DFT results

At the PBE level, Al8 Cu2 Ni5 Rh1 (Cmmm) shows a density of states within about 0.4 eV of the Fermi level of 0.366 states/eV per atom.
At the r2SCAN level, simple cubic Ge (Pm3̄m) shows a density of states within about 0.4 eV of the Fermi level of 0.445 states/eV per atom and a highest zone-centre vibration of the computed cell of 135.6 cm⁻¹.
According to PBE, Zr7C3N4 (C2/m) (-1.6% biaxial strain in the (001) plane) has a density of states within about 0.4 eV of the Fermi level of 0.266 states/eV per atom, an energy relative to the unstrained cell of 10.66 meV/atom and a mean in-plane stress, positive in tension of -8.501 GPa.
According to r2SCAN, Sr2NiTeO6 (P4/mbm) has a density of states within about 0.4 eV of the Fermi level of 0.148 states/eV per atom, a spin polarisation near the Fermi level of -20.96 % and a largest spin moment on one atom of 1.212 μB.
At the PW91 level, Ni5 Pd3 Si8 (Pm) (under biaxial strain of +1.5% in the (010) plane) shows a density of states within about 0.4 eV of the Fermi level of 0.310 states/eV per atom.
According to rSCAN, PbSi2C2Sn (P3m1) (remark: doubtful) has a density of states within about 0.4 eV of the Fermi level of 0.233 states/eV per atom.
At the PBEsol level, Cr1 Mo2 N6 Ta3 (P3m1) shows a density of states within about 0.4 eV of the Fermi level of 0.435 states/eV per atom.
At the LDA level, C1 Ge1 Si2 (Cm) (under uniaxial strain of +3% in the [100] direction) shows a density of states within about 0.4 eV of the Fermi level of 0.197 states/eV per atom.